DFT results

With DFT-HSE06, we obtain for chromium adatom on a free-standing trigonal-prismatic (2H) MoS2 monolayer (remark: such sites, shapes and spins missed their lab check) a Cr atom height h relative to the outer atomic plane of the sheet at charge 0 of 1.65 Å and a net atomic charge of Cr from Bader analysis, charge state 0 of 0.74 e.